Calculated properties

## Mn3Li4Si2 (space group Pm)
PBEsol results
crystallographic density Dx: 3.35 g/cc
E_compound − E_competing phases: 384 meV per atom
N(EF): 0.83 per eV per atom

## TaVSiO7 (space group P213), (100) surface
the study of adsorption in HSE06+D4 (starting from r2SCAN's structures) results
ΔE_ads of H (HSE06-D4): -2.69 eV

## LuMg2 (space group Fd-3m)
r²SCAN results
crystallographic density Dx: 5.01 g/cc
E_compound − E_competing phases: -8 meV per atom
crystal binding energy relative to isolated atoms: 2.63 eV/atom
N(EF): 0.81 per eV per atom

## AcNaS2 (space group R-3m)
HSE06 results
calculated direct band gap: 3.96 eV
calculated Eg (with SOC): 3.59 eV

## TaBe3N3 (space group P63/mmc), v_N (q = 0), N-rich chemical potentials
r²SCAN results
defect formation energy: 2.65 eV

## Pt2Sb3Te (space group Pm), H_i
r2SCAN+rVV10 results
binding energy Eb of one inserted H atom: -0.95 eV
volume change on inserting one H atom: 8.4 Å³
change in the cell's net magnetic moment due to a single hydrogen interstitial: 0.00 μB

## (001)-oriented Zn2CuNi5N surface (space group P4/mmm)
the study of adsorption in HSE06 (starting from r2SCAN's structures) results
HSE06 ΔE_ads(N): -0.96 eV
HSE06 ΔE_ads(O): -0.36 eV
HSE06 adsorption energy of N relative to that of O: -0.60 eV

## Be2Si2BAs5 (space group I-42d)
r2SCAN+rVV10 results
total magnetic moment per atom: 0.00 μB per atom